{"formula": "ordered HgS0.125Te0.875", "sg": "#42", "case": "neutral O_i, cell size N_atoms = 32", "xc": "HSE06", "calculated widest band gap in the vicinity of the Fermi level [eV]": 0.250, "calculated occupied-unoccupied gap [eV]": 0.250}
{"formula": "AlSc6N7", "sg": "#148", "xc": "HSE06", "calculated widest band gap in the vicinity of the Fermi level [eV]": 1.208, "calculated occupied-unoccupied gap [eV]": 1.208}
{"formula": "AcCN2F", "sg": "#11", "case": "neutral Va_F, cell size N_atoms = 40", "xc": "HSE06", "calculated widest band gap in the vicinity of the Fermi level [eV]": 3.106, "calculated occupied-unoccupied gap [eV]": 1.373, "net spin magnetization integrated over the cell [μB]": 1, "maximum spin magnetic moment on a single atom [μB]": 0.048}
{"formula": "Ga7N2P2As3", "sg": "#1", "case": "O_N (site 2 of 2), sublattice concentration 1/4", "xc": "TASK", "calculated widest band gap in the vicinity of the Fermi level [eV]": 1.227, "calculated occupied-unoccupied gap [eV]": 0.000}
{"formula": "Ca2TeCl2", "sg": "#164", "case": "Se_Te, sublattice concentration 1/6", "xc": "HSE06", "remark": "doubtful: the cells may differ in a second way, such as a distortion that only some of them made, so their differences needn't come from the stated change", "calculated widest band gap in the vicinity of the Fermi level [eV]": 3.369, "calculated occupied-unoccupied gap [eV]": 3.369}
{"formula": "Cu3Na2FrP2", "sg": "#166", "xc": "optB86b-vdW", "calculated widest band gap in the vicinity of the Fermi level [eV]": 0.476, "calculated occupied-unoccupied gap [eV]": 0.476}
{"formula": "Zn7CdS6Te2", "sg": "#8", "case": "Se_Te (next to 1 Cd and 3 Zn), sublattice concentration 1/4", "xc": "DSH", "calculated widest band gap in the vicinity of the Fermi level [eV]": 2.328, "calculated occupied-unoccupied gap [eV]": 2.328}
{"formula": "AlIn3P3Sb", "sg": "#8", "xc": "PBEsol", "calculated widest band gap in the vicinity of the Fermi level [eV]": 0.326, "calculated occupied-unoccupied gap [eV]": 0.326}
{"formula": "Bi2Mg2Sr", "sg": "#2", "case": "Na_Sr, sublattice concentration 1/5", "xc": "HSE06", "calculated widest band gap in the vicinity of the Fermi level [eV]": 0.297, "calculated occupied-unoccupied gap [eV]": 0.000}
{"formula": "Li10N3Br", "sg": "#187", "case": "neutral Va_Li (12-fold site), cell size N_atoms = 28", "xc": "HSE06", "calculated widest band gap in the vicinity of the Fermi level [eV]": 0.876, "calculated occupied-unoccupied gap [eV]": 0.589, "net spin magnetization integrated over the cell [μB]": 1, "maximum spin magnetic moment on a single atom [μB]": 0.424}
{"formula": "RhLiNa2Cl6", "sg": "#146", "case": "neutral Va_Na (site 1 of 2), cell size N_atoms = 30", "xc": "DD-RSH-CAM", "remark": "doubtful", "calculated widest band gap in the vicinity of the Fermi level [eV]": 3.380}
{"formula": "CdCaC2O6", "sg": "#148", "case": "Ag_Ca, sublattice concentration 1/4", "xc": "DD-RSH-CAM", "remark": "doubtful", "calculated widest band gap in the vicinity of the Fermi level [eV]": 4.378, "calculated occupied-unoccupied gap [eV]": 4.378}
{"formula": "LiTl4F5", "sg": "I4/m", "case": "S substituting for F (2-fold site), 1 in 15", "xc": "HSE06", "calculated widest band gap in the vicinity of the Fermi level [eV]": 1.770, "calculated occupied-unoccupied gap [eV]": 0.144, "net spin magnetization integrated over the cell [μB]": 1, "maximum spin magnetic moment on a single atom [μB]": 0.322}
{"formula": "AlVSc2O6", "sg": "#146", "case": "N_O (site 2 of 2), x_N = 16.7%", "xc": "r2SCAN", "remark": "doubtful", "calculated widest band gap in the vicinity of the Fermi level [eV]": 1.848}
{"formula": "PdBaTe", "sg": "#194", "xc": "HISS", "calculated widest band gap in the vicinity of the Fermi level [eV]": 0.871, "calculated occupied-unoccupied gap [eV]": 0.871}
{"formula": "ZnCd5Se6", "sg": "#156", "xc": "HSE06", "calculated widest band gap in the vicinity of the Fermi level [eV]": 1.600, "calculated occupied-unoccupied gap [eV]": 1.600}
{"formula": "Sn3S5Se", "case": "Bi_S (site 2 of 2) in a sheet, sublattice concentration 1/20", "xc": "HSE06", "remark": "doubtful: differences from other cells or methods may come from unequal k-meshes, smearings or other settings", "calculated widest band gap in the vicinity of the Fermi level [eV]": 0.621, "calculated occupied-unoccupied gap [eV]": 0.399}
{"formula": "ZnCa5O6", "sg": "#12", "case": "In_Ca (site 3 of 3), sublattice concentration 1/20", "xc": "HSE06", "calculated widest band gap in the vicinity of the Fermi level [eV]": 4.207, "calculated occupied-unoccupied gap [eV]": 0.000}
{"formula": "ordered Hg0.25Zn0.75Se", "sg": "#31", "case": "Cd_Zn (site 2 of 2), x_Cd = 16.7%", "xc": "GLLB-SC", "calculated widest band gap in the vicinity of the Fermi level [eV]": 1.223, "calculated occupied-unoccupied gap [eV]": 1.223}
{"formula": "La2Be2O5", "sg": "#15", "xc": "DSH", "calculated widest band gap in the vicinity of the Fermi level [eV]": 6.988, "calculated occupied-unoccupied gap [eV]": 6.988}
{"formula": "Cd3Zn2S5", "sg": "Imm2", "case": "neutral Cd interstitial, 30-atom cell", "xc": "M11", "remark": "doubtful", "calculated widest band gap in the vicinity of the Fermi level [eV]": 5.634}
{"formula": "NpCs2Br6", "sg": "#225", "xc": "HSE06", "remark": "doubtful", "calculated widest band gap in the vicinity of the Fermi level [eV]": 2.920, "calculated occupied-unoccupied gap [eV]": 2.920}
{"formula": "AcOBr", "sg": "#129", "case": "neutral Va_O, cell size N_atoms = 24", "xc": "LDA", "calculated widest band gap in the vicinity of the Fermi level [eV]": 3.037, "calculated occupied-unoccupied gap [eV]": 0.779}
{"formula": "SnHf2S4Se2", "sg": "#156", "xc": "r²SCAN+D3(BJ)", "calculated widest band gap in the vicinity of the Fermi level [eV]": 0.875, "calculated occupied-unoccupied gap [eV]": 0.875}
{"formula": "tetragonal InAgS2", "case": "Zr_In, x_Zr = 25%", "xc": "HSE06", "remark": "doubtful: the moment doesn't fit the electron count, so bands are partly filled on this k-mesh", "calculated widest band gap in the vicinity of the Fermi level [eV]": 1.782, "calculated occupied-unoccupied gap [eV]": 0.000, "net spin magnetization integrated over the cell [μB]": 0.750, "maximum spin magnetic moment on a single atom [μB]": 0.352, "measured": "undoped InAgS2 (tetragonal chalcopyrite, I-42d): band gap 1.87 eV"}
{"formula": "CdZnTe2", "sg": "P1", "case": "Al substituting for Zn (site 1 of 3), 1 in 6", "xc": "PBEsol", "calculated widest band gap in the vicinity of the Fermi level [eV]": 0.802, "calculated occupied-unoccupied gap [eV]": 0.000}
{"formula": "Zn2CdSe3", "sg": "#119", "xc": "PBEsol+D3(BJ)", "calculated widest band gap in the vicinity of the Fermi level [eV]": 0.991, "calculated occupied-unoccupied gap [eV]": 0.991}
{"formula": "Cr3NaO8", "sg": "#12", "case": "P_O (site 3 of 3), sublattice concentration 1/24", "xc": "HSE06", "calculated widest band gap in the vicinity of the Fermi level [eV]": 1.815, "calculated occupied-unoccupied gap [eV]": 1.815, "net spin magnetization integrated over the cell [μB]": 10, "maximum spin magnetic moment on a single atom [μB]": 2.582}
{"formula": "stannite ZnCu2GeS4", "sg": "#121", "case": "Cd_Zn, sublattice concentration 1/5", "xc": "HSE06", "calculated widest band gap in the vicinity of the Fermi level [eV]": 1.685, "calculated occupied-unoccupied gap [eV]": 1.685, "measured": "undoped ZnCu2GeS4 (stannite, I-42m): band gap 2.25 eV (300 K, direct)"}
{"formula": "CuKCs2F6 double perovskite", "case": "S_F, sublattice concentration 1/24", "xc": "HSE06", "remark": "doubtful", "calculated widest band gap in the vicinity of the Fermi level [eV]": 1.540}
{"formula": "MgZn2Se2Te", "sg": "Imm2", "case": "Bi substituting for Mg, 1 in 5", "xc": "DD-RSH-CAM", "calculated widest band gap in the vicinity of the Fermi level [eV]": 1.276, "calculated occupied-unoccupied gap [eV]": 1.276, "net spin magnetization integrated over the cell [μB]": 1, "maximum spin magnetic moment on a single atom [μB]": 0.313}
{"formula": "Se2S", "sg": "#1", "case": "neutral Se_S (site 1 of 2), cell size N_atoms = 36", "xc": "HSE06+D3(BJ)", "calculated widest band gap in the vicinity of the Fermi level [eV]": 2.045, "calculated occupied-unoccupied gap [eV]": 2.045}